First-principles data

Compound; Symmetry; Case; Theory; Remark; Result; measured
potassium germyl; No. 11; As at the Ge position (AsGe), equilibrated with the crystal's decomposition phases; r²SCAN with HSE06 band edges; -; "E_f(q = +1, EF = E_VBM) -0.37 eV; E_f(q = 0, EF = E_VBM) 1.76 eV; E_f(q = -1, EF = E_VBM) 3.52 eV"; -
rocksalt magnesium oxide; -; defect pair of Ti at the Mg position and Li at the Mg position (TiMg–LiMg); r2SCAN; -; E_rel (lowest found at r = 4.21 Å, q = +1, zero at the nearest pair) 0.10 eV; -
zirconia; No. 29; P interstitial (P_i); DD-RSH-CAM; -; "transition level (3-/-) above Ev 4.66 eV; transition level (3-/-) below Ec 1.78 eV"; -
(In0.625Al0.375)2O3; No. 167; substitutionally disordered alloy; r2SCAN; -; "ΔE_mix 90.9 meV atom⁻¹; alloy interaction parameter 0.969 eV per shared site; volumetric mass density 6.31 g/cm^3; relative volume deviation from Vegard's law 1.1 %"; -
SrLaO2(O2); No. 8; (110) slab, La termination above O, from the bulk band edges; r2SCAN; -; electron affinity χ 2.35 eV; -
CaNiP2O7; No. 2; (101) slab, 2 O termination above Ni, from the bulk band edges; r²SCAN+U; -; electron affinity χ 3.61 eV; -
Ba4Zr3TiO12; I4mm; (100) surface, ending in Zr3TiO8 over Ba4O4, from the bulk band edges; HSE06; -; IP 6.58 eV; -
Pb3ZrTi2O9; Cm; Nb on Zr's site; r²SCAN with HSE06 band edges; -; donor level (0/+) below Ec 0.62 eV; -
beta-silicon nitride; No. 176; C at the N position (CN); HSE06; shallow levels aren't counted; "highest thermodynamically stable charge state 1 e; lowest stable q -1 e"; -
diamond cubic silicon; -; Ti interstitial (Ti_i); r²SCAN with HSE06 band edges; further charges may be stable; "double donor level (+/2+) above Ev 0.21 eV; double donor level (+/2+) below Ec 0.94 eV"; Si (Fd-3m): defect level above the valence band 0.29 eV (for Ti, double donor, interstitial Ti, trap H180, apparent activation energy, DLTS), defect level above the valence band 0.26 eV (for Ti, double donor (+/++), tetrahedral interstitial Ti)
α-Al2O3; R-3c; C on Al's site next to Hf on Al's site; HSE06; "C_Al–Hf_Al(-4) can rearrange into a lower defect; C_Al–Hf_Al(-4) has rearranged away from the named sites; the host may rearrange around C_Al–Hf_Al(-4); C_Al–Hf_Al(-4) may not be converged; the host may rearrange around C_Al(-3); some electrons of Hf_Al(-2) may be the host's own"; pair binding energy for EF at the CBM (positive means attraction) 3.93 eV; -
GaAl3N4; P-43m; (210) surface, ending in Ga (out of GaAl) over half a plane of N, half a plane of Al and 2 N, from the bulk band edges; r2SCAN; -; electron affinity χ 1.39 eV; -